Simulation summary

Neutral V_Bi (site 1 of 2) in trigonal InBi₄Se₇ [P3̄m1, No. 164] (supercell size: 36 atoms) was studied in rVV10 (remark: doubtful: the average over energy may be far from the value at the Fermi level itself, and can even change the other way), where its density of states within about 0.4 eV of the Fermi energy equals 0.193 states/eV per atom.
Within HSE06, neutral V_Pd (site 3 of 3) in tetragonal La₂Pd₄GeAs₃ [P4̄m2, No. 115] (supercell size: 30 atoms) is found to have a density of states within about 0.4 eV of the Fermi energy of 0.360 states/eV per atom.
Within OFR2, Mo_Ta in monoclinic ZrTaIr₂Si₂ [P2₁/m, No. 11] (sublattice concentration 1/4) is found to have a density of states within about 0.4 eV of the Fermi energy of 0.469 states/eV per atom.
Within r²SCAN+rVV10, a neutral Zr interstitial in Hf2Zr2Co2In5 [P2/m] (33-atom cell) is found to have a density of states within about 0.4 eV of the Fermi energy of 0.510 states/eV per atom.
Au substituting for Ni (site 2 of 3) in Y2Ni4ZnAs3 [C222] (1 in 12) was studied in HSE06, where its density of states within about 0.4 eV of the Fermi energy equals 0.332 states/eV per atom.
Within SOGGA, neutral V_Rh (site 2 of 2) in tetragonal NbMnRh₆ [P4/mmm, No. 123] (supercell size: 32 atoms) is found to have a density of states within about 0.4 eV of the Fermi energy of 1.026 states/eV per atom, a near-EF spin polarization of 16.44 %, a total magnetic moment per cell of 12.85 Bohr magnetons and a highest spin moment of any atom of 3.435 Bohr magnetons.
Within rMS-RPBEl, Ge substituting for Pd in TiPd2 [I4/mmm] (1 in 18) is found to have a density of states within about 0.4 eV of the Fermi energy of 0.535 states/eV per atom.
Within SCAN, Zr_Al in A15 Mo₃Al (sublattice concentration 1/8) is found to have a density of states within about 0.4 eV of the Fermi energy of 0.469 states/eV per atom.